Simulation summary

GGA-PBEsol gives delta′-NbN (P63/mmc) a lattice constant a of 2.957 Å, a lattice constant c of 5.506 Å, a density of 8.515 g/cm³ and a mean distance to the nearest neighbour of 2.193 Å. In the lab, it shows a = 2.968, c = 5.548 Å (hexagonal). In the lab, NbN (hexagonal) shows a density of 8.4 g/cm³.
PET-OMat-S+D3(BJ) (machine-learned potential) predicts that Cl<sub>4</sub>N<sub>2</sub>PSb (Cm, #8) has a bulk modulus of 9 GPa.